parallel MoSi$_{2}$N$_{4}$ bilayer sliding from AbBcBbA BcCaCcB to AbBcBbA CaAbAaC stacking, under a vertical pressure of 8 GPa, sites lettered from the bottom, anions in capitals by r²SCAN+rVV10 (remark: not checked against measurements) => monolayer 2D elastic constant C11 579.1 N/m, monolayer 2D elastic constant C12 167.3 N/m
Si (Fd$\bar{3}$m), C interstitial at the vacancy-type Frank partial, Burgers vector 1/3⟨111⟩, line along ⟨110⟩, fault plane (111), core structure: 5/7 ring, with every atom fourfold, one defect per 15.4 Å of line by HSE06 on r²SCAN geometries (remark: the same calculation in r2SCAN missed its lab check) => defect–dislocation interaction energy, attraction counted as positive, Fermi energy 0.17 eV above the valence band edge 2.57 eV, defect–dislocation interaction energy, attraction counted as positive, Fermi energy 0.92 eV above the valence band edge 2.72 eV
monoclinic ZrO2 (P21/c), C on O's site next to Cl on O's site, charge 0, spin 1/2, on the O site with 4 Zr at a mean 2.21 Å and the O site with 3 Zr at a mean 2.09 Å, about C1 symmetry, nucleus: Zr with 6 O at 2.03 to 2.22 Å and 1 Cl at 2.44 Å, 4.71 Å from the atom with the most spin by DD-PBE0 on HSE06 geometries (remark: this charge is never the stable one; the isotropic part lacks core polarization) => anisotropic component (A∥ − A$_{iso}$)/2 of the ⁹¹Zr hyperfine tensor -2.46 MHz
SiH$_{3}$ on Si-terminated TaSi$_{2}$(10$\bar{1}$2) with 7.9 preadsorbed CH$_{3}$ per nm², 1.53 nm² cell by rev-vdW-DF2 (remark: the surface itself rearranges; the layer has a lower arrangement that the search missed) => net atoms-in-molecules (AIM) charge of the adsorbate -0.43 e, work function change upon adsorption, ΔΦ 0.03 eV, highest harmonic wavenumber of the adsorbate 2052 cm-1
bare α-Al2O3(0001), Br atom (bonded to Ti, and to Al of the surface; Br-Ti 2.77 Å, Br-surface Al 2.39 Å; one of 2 alike) of intact adsorbed TiBr4, coverage 0.73 per nm² by HSE06 ΔSCF on r²SCAN+rVV10 geometries (remark: not checked against measurements; partly dissociated, with a bond stretched by over 18%) => E$_{B}$(Br 3d5/2) − E$_{B}$(Br 3d5/2, Br bonded to Ti in TiBr$_{4}$ gas) -1.69 eV
gaseous PdMe2(PMe3), name: dimethyl(trimethylphosphine)palladium by B2GP-PLYP-D3(BJ)//ωB97X-D3(BJ) (remark: not checked against measurements) => VIE 7.62 eV, adiabatic IP (cation undergoes rearrangement) 5.80 eV, adiabatic EA 0.30 eV, first VDE of the corresponding monoanion 0.66 eV
amorphous InGaZnO4 (cooled at 3 K/ps), Zn atom (bonded to 5 O; 3.22 Å from the defect) at an O vacancy (charge 0; the missing O was bonded to 2 In and 1 Ga; nearest metals In at 1.4 Å, In at 2.3 Å, Ga at 2.4 Å, In at 3.1 Å and Zn at 3.2 Å) by LAK on r²SCAN geometries (remark: such values missed their lab check; a learned potential made the glass) => nuclear quadrupole coupling constant C_Q of ⁶⁷Zn -17.5 MHz
the aqueous oxidation of the Ge-Si bond of GeH2(SiH3)-SiH3 (a cluster model of SiGe) by HO2⁻, 4 further explicit waters, etchant at 1 mol/L, multistep oxidation by r²SCAN-D4/SMD//B3LYP-D4 (remark: this method missed its lab check; ωB97M-V's barriers for Ge and SiGe are far above those from measured etch rates) => ΔG‡(25 °C, largest rise from reactants or any earlier minimum) 45.2 kJ/mol, log10 of the pseudo-first-order Eyring rate constant per bond in s⁻¹ at 25 °C and 1 mol/L etchant 4.9
bare, unpassivated (10$\bar{1}$0) GaN, surface N atom (bonded to 3 Ga, and to Al of the adsorbate; level with the adsorbate-free surface's top heavy atom; one of 2 alike) beside intact adsorbed AlCl3, coverage 1.01 per nm² by PBEsol ΔSCF on r²SCAN+rVV10 geometries (remark: its lab check passed, but had no case like this; at best metastable, as a reacted form is lower) => binding energy E$_{b}$ of the nitrogen 1s level with respect to the vacuum level of the surface without adsorbates (calibrated to one measured line) 402.06 eV, N 1s binding energy shift relative to the substrate peak -0.02 eV
single Y atom on freestanding 1T-HfSe$_{2}$ monolayer with two Se vacancies at nearest sites on opposite faces by HSE06+rVV10 on r²SCAN+rVV10 geometries (remark: not checked against measurements; may not be converged; the empty opening is metastable) => penetration barrier through the sheet from the landing site 1.31 eV, energy barrier for passing through the monolayer from its lowest-energy site 1.30 eV
intermediate in the gas-phase exchange of ligands between Mo(CH$_{2}$CHCH$_{2}$)$_{4}$ and BH$_{3}$ to give MoH(CH$_{2}$CHCH$_{2}$)$_{3}$ and BH$_{2}$CH$_{2}$CHCH$_{2}$, singlet, with both the old and the new bonds by ωB97X-D3(BJ) => r(Mo–C) of the scissile bond 2.60 angstrom, Mayer bond order (MBO) of the Mo–C bond cleaved during the reaction 0.73, r(B–H) of the scissile bond 1.30 angstrom, Mayer bond order (MBO) of the B–H bond cleaved during the reaction 0.50, molybdenum–hydrogen distance for the bond that the reaction forms 1.79 angstrom, Mayer bond order of the Mo–H bond formed in the reaction 0.42
surface-hydroxylated m-HfO$_{2}$(001) (7.6 OH_br/nm²), F atom (bonded to Si; F-Si 1.59 Å; one of 2 alike) of intact adsorbed SiF4, coverage 0.95 per nm² by HSE06 ΔSCF on r²SCAN+rVV10 geometries (remark: its lab check passed, but had no case like this) => binding energy E$_{b}$ of the fluorine 1s level with respect to the vacuum level of the surface without adsorbates (calibrated to one measured line) 691.24 eV
Ga-Zn-O in the amorphous phase (Ga:Zn at. ratio 1:2), O atom (bonded to 2 Ga and 1 Zn; 3.09 Å from the defect) at interstitial H (charge +1; as a hydroxyl; nearest metals Ga at 2.5 Å, Zn at 2.5 Å, Zn at 2.8 Å, Ga at 3.0 Å and Zn at 3.3 Å) by r2SCAN meta-GGA (remark: not checked against measurements; a learned potential made the glass; includes a lasting rearrangement of the glass; without the cell's charged background, about 0.2 eV higher per unit of positive charge; with the core hole its sign may differ) => ΔE$_{B}$(O 1s, initial state) with respect to the pristine-film O average 0.42 eV, ΔE$_{B}$(O 1s, initial state) with respect to the same site in the defect-free cell 0.06 eV
the reaction Si3H8* → SiH3SiH2SiH2* + H* on Si-terminated NiSi2(111) precovered with 5.2 CH2CHCH2 per nm², 1.15 nm² cell by r²SCAN+rVV10//rev-vdW-DF2 (remark: the same calculation in rev-vdW-DF2 missed its lab check on clean surfaces' barriers; the surface itself rearranges; the layer has a lower arrangement that the search missed; the search may have missed a lower arrangement of the layer; the barrier may be too low, as DFT didn't follow the whole path) => E$_{TS}$ − E$_{IS}$, with the adsorbed reactant as initial state 1.93 eV, E$_{a}$ of the reverse step, with the products adsorbed apart as the reference 2.35 eV
SiH$_{2}$CH$_{3}$* on Si-terminated tetragonal MoSi$_{2}$(112) with Cl* preadsorbed at 8.1 nm⁻², 1.24 nm² cell by RPBE//rev-vdW-DF2 (remark: the same calculation in rev-vdW-DF2 missed its lab check on clean surfaces; the surface itself rearranges; the layer rearranges into a higher form than its reference, and a lower one may exist; an adsorbed state may be short-lived; the layer has a lower arrangement that the search missed; may include a further rebuilding of the surface) => formation energy w.r.t. CH$_{4}$(g) + SiH$_{4}$(g) + H$_{2}$(g) 1.56 eV, change in E$_{ads}$ with respect to the pristine surface (positive = less strongly bound) 1.72 eV
amorphous In-Ga-Zn-O (In:Ga:Zn = 4:1:1), Ga atom (bonded to 4 O; 3.90 Å from the defect) at an O vacancy (charge +2; the missing O was bonded to 4 In; nearest metals In at 2.0 Å, In at 2.6 Å, In at 2.6 Å, In at 2.7 Å and In at 3.6 Å) by r2SCAN meta-GGA (remark: not checked against measurements; a learned potential made the glass; includes a lasting rearrangement of the glass; without the cell's charged background, about 0.2 eV higher per unit of positive charge; with the core hole its sign may differ) => ΔE$_{B}$(Ga 1s, initial state) with respect to the pristine-film Ga average 0.03 eV, ΔE$_{B}$(Ga 1s, initial state) with respect to the same site in the defect-free cell 0.00 eV